When monoclinic MgCu2GeTe3Se in Cm is calculated with r2SCAN (remark: doubtful), the me* is 0.30 m_0.
When monoclinic Li2TlRhO4 in P2/m is calculated with r2SCAN, the volumetric mass density is 7.483 g/cm³, the average nearest-neighbor distance is 2.124 Å, the cell parameter a is 5.275 Å, the length of lattice vector b is 3.131 Å, the c is 5.613 Å and the interaxial angle β in the conventional cell is 112.8 degrees.